Computed values

crystal & symmetry & system & functional & remark & result \\
\hline
SnZn2Rh4Fe & P4/mmm & - & HSE06 hybrid DFT & - & magnetic moment 0.59 μB per atom \\
oxammite (C2H10N2O5) & - & under biaxial strain of +1.6% in the (100) plane & r2SCAN+D3(BJ) & doubtful & mh* (harmonic average over directions) 4.624 m0 \\
RuCo3Ni2Si4 & Fmm2 & - & r2SCAN meta-GGA & - & formation energy from the elements -0.35 eV atom⁻¹ \\
cobaltic oxide & Ia-3 & - & DFT (PBEsol) & - & formation energy from the elements -1.03 eV atom⁻¹ \\
PdPtZnTe6 & P312 & - & MACE-MPA-0 (machine-learned potential) & - & elastic constant C44 11.26 GPa; ν (Hill average) 0.355; longitudinal sound velocity vl (polycrystalline) 2.934 km s⁻¹; speed of sound (shear waves, polycrystal) 1.392 km s⁻¹; Debye temperature derived from elastic moduli 157.4 K \\
W2HfTa & Fm-3m & - & vdW-DF2 & - & elastic constant C44 63.41 GPa; ν (Hill average) 0.358; longitudinal sound velocity vl (polycrystalline) 4.099 km s⁻¹; speed of sound (shear waves, polycrystal) 1.925 km s⁻¹; Debye temperature derived from elastic moduli 242.7 K \\
MnIn4CuSe8 & R3m & - & HSE06 hybrid DFT & - & magnetic moment 0.29 μB per atom \\
Zn2Pu & P6/mmm & - & SevenNet-l3i5 (machine-learned potential) & doubtful: it relaxed to a cell whose proportions differ from the given one's by over 8% & bulk modulus 96 GPa \\
Mg4S2I3Br & Cm & - & PBEsol+D3 & - & computed band gap 2.33 eV \\
CuSr2O2I & R-3m & - & DFT (PBEsol) & - & elastic constant C33 81.09 GPa; elastic constant C44 16.31 GPa; ν (Hill average) 0.329; longitudinal sound velocity vl (polycrystalline) 4.006 km s⁻¹; speed of sound (shear waves, polycrystal) 2.024 km s⁻¹; Debye temperature derived from elastic moduli 236.4 K \\
GaIn6As7 & R3 & fixed In6GaP7 cell & evGW0@r2SCAN & - & computed band gap 1.13 eV \\
Ta2TiCr2C5 & R3m & - & SevenNet-l3i5 (machine-learned potential) & without LO-TO splitting & ω_max(Γ) 669 1/cm \\